When ordered AuCl₀.₈Br₀.₂ [I4/mmm, tetragonal] is calculated with PBEsol0, the computed bandgap is 0.8 eV. When NaH (sodium hydride) [Fm3̄m, cubic] (uniaxial [001] strain of -2.4%) is calculated with HSE06@PBE, the computed bandgap is 4.9 eV.